Calculated properties

crystal & case & functional & remark & Wiberg bond order (WBO) of the silicon–boron bond to the leaving group & IAO atomic charge at the Si centre [e] & charge of the departing B atom in the intrinsic atomic orbital basis [e] & Wiberg bond order (WBO) of the forming silicon–fluorine bond \\
\hline
the third transition state in the aqueous cleavage of the Si-B bond of Si(OH)3-BH3⁻ (a cluster model of boron-doped silicon) by F⁻ & 3 further explicit waters, etchant at 1 mol/L, dissociative path; at this point: Si-F forms & ωB97M-V/SMD//B3LYP-D4 & continuum solvation is poor at so high a charge & 0.13 & 1.82 & -0.34 & 0.16 \\